[GGA-PBEsol] VW2N3 (#190): average volume per atom = 10 Å³/atom
[r2SCAN meta-GGA] ScHfB4 (#71): average volume per atom = 10 Å³/atom
[optPBE-vdW] Sr3Sc2O7 (#139): density of states N(E) averaged over approximately EF ± 0.4 eV = 0.943 states/eV per atom
[HSE06 hybrid DFT] V4Nb3 (#139): frequency of the lowest Γ-point optical mode (negative values denote imaginary frequencies) = -54.43 cm-1
[GGA-PBEsol] EuLaPt2Zn2 (#164) (remark: without LO-TO splitting): highest Γ-point phonon frequency = 199 cm-1
[r2SCAN+SOC] TaNb4 (I4/m): density of states N(E) averaged over approximately EF ± 0.4 eV = 1.358 states/eV per atom
[rev-vdW-DF2] Sc4SSeTe4 (Pm): theoretical electronic band gap = 0.5 eV
[PET-OMat-S (machine-learned potential)] CoIr2Si6 (#164): stiffness matrix element C44 = 58.11 GPa, ν_VRH = 0.381, longitudinal wave speed cL in a polycrystal = 5.485 km s⁻¹, aggregate shear-wave velocity VS = 2.403 km s⁻¹, elastic Debye temperature θD = 329.6 K
[GGA-PBEsol] Rb2Sb2STe2Se (#1) (remark: doubtful): average high-frequency dielectric constant = 7.702, long-wavelength index of refraction (isotropic average) = 2.775
[DD-r2SCANH] SrCaAuSb (F-43m), -0.75% uniaxial strain along [100]: theoretical electronic band gap = 0.8 eV
[GGA-PBEsol] GaAl5SbAs5 (P3m1), -1.5% biaxial strain in the (0001) plane: strain-induced change in total energy = 5.197 meV/atom, half-trace of the in-plane stress tensor (compression negative) = -2.382 GPa
[GGA-PBEsol] BaSrNb2O6 (#225), at 7.5 GPa: frequency of the lowest Γ-point optical mode (negative values denote imaginary frequencies) = 54.90 cm-1
[HSE06 hybrid DFT] HfTaCu (P4/nmm): theoretical electronic band gap = 0.0 eV
[HSE06+D3(BJ)] β-V2O5 (#11): theoretical electronic band gap = 3.0 eV [experimental value: V2O5 (Pmmn): band gap = 2.34 eV]
[HSE06+D3(BJ)] 3R-NbS2 (#160), +0.5% biaxial strain in the (0001) plane: frequency of the lowest Γ-point optical mode (negative values denote imaginary frequencies) = 235.5 cm-1
[PET-OMAD-S (machine-learned potential)] Na4CaSb2 (#166): B0 = 24 GPa
[HSE06 hybrid DFT] Sr4Pt (P2/m): theoretical electronic band gap = 0.0 eV
[HSE06 hybrid DFT] Mo2InC (#160): density of states N(E) averaged over approximately EF ± 0.2 eV = 0.393 states/eV per atom, mean Fermi speed = 5.936 10⁵ m/s
[HSE06+D3(BJ)] orthorhombic SiS2 (Ibam), -1.5% uniaxial strain along [010]: theoretical electronic band gap = 3.9 eV
[GGA-PBEsol] YSc3GaN5 (#160) (remark: doubtful: the gap is so narrow that the bands may be inverted): effective mass of electrons = 0.29 mₑ
[GGA-PBEsol] CuPdIn (#12): density of states N(E) averaged over approximately EF ± 0.2 eV = 0.395 states/eV per atom, shear modulus (VRH average) = 34.48 GPa, E_VRH = 95.49 GPa, orientationally averaged unscreened plasma frequency = 7.215 eV, orientation-averaged ρλ product = 8.679 10⁻¹⁶ Ω m², ν_VRH = 0.385
[r2SCAN meta-GGA] PbGe3Si (#44), +3% uniaxial strain along [010]: average volume per atom = 26 Å³/atom
[DFT-LDA] Mn3ZnO4 (P-43m) (remark: not the ground state): density of states N(E) averaged over approximately EF ± 0.4 eV = 0.388 states/eV per atom, spin polarization near the Fermi level = 7.32 %, largest atomic spin magnetic moment = 4.315 μB, energy relative to the composition-weighted average of ZnO and MnO in their F-43m forms = 34.37 meV/atom
[GGA-PBEsol] cubic Laves phase NbCr2: density of states N(E) averaged over approximately EF ± 0.4 eV = 1.132 states/eV per atom